Calculated properties

formula  space group  method  computed band gap [eV]
yttrium palladium zinc oxide (Y2PdZnO6)  R-3  LDA  1.67